m-hafnium(IV) oxide, nearest-neighbor S_O–S_O pair, charge 0, on the O site with 3 Hf at 2.04 to 2.14 Å by r2SCAN (remark: such values missed their lab check) → O 1s BE(defective) − BE(pristine), initial state only, single atom, higher-valued of 2 kinds of site at 3.8 Å from the defect centre -0.01 eV, initial-state O 1s core-level shift ΔEB with respect to the perfect crystal for the atom at 4.0 Å from the defect centre -0.07 eV, initial-state O 1s core-level shift ΔEB with respect to the perfect crystal for the atom at 4.1 Å from the defect centre -0.17 eV, initial-state O 1s core-level shift ΔEB with respect to the perfect crystal for the atom at 5.8 Å from the defect centre 0.25 eV